Calculated properties

crystal & symmetry & theory & remark & formation energy from the elements [eV per atom] \\
\hline
NbTaPtTe$_6$ & Cm & r²SCAN+rVV10 & - & -0.43 \\
Pd$_8$PtFeMn$_2$ & Cm & r²SCAN & - & -0.33 \\
Co$_3$MoSi$_5$ & P3m1 & DFT-LDA & doubtful: it includes the strain energy of another functional's geometry & -0.53 \\
Co$_4$Ti$_3$ZrGe$_4$ & Cm & r²SCAN+rVV10 & - & -0.55 \\